Calculated properties

DD-PBE0 on HSE06 geometries gives a vacancy of N in BN (F-43m) (charge +2, spin 1/2, about Td symmetry, nucleus: B with 4 N at 1.54 to 1.61 Å, 2.39 Å from the atom with the most spin, mean of 12 alike) an isotropic ¹¹B hyperfine coupling a of 3.76 MHz, an axial ¹¹B hyperfine coupling b (A∥ = a + 2b) of 0.73 MHz, a quadrupole coupling eQVzz/h of ¹¹B of 0.77 MHz and a net spin on the atom (in its Voronoi cell) of 0.005 electrons.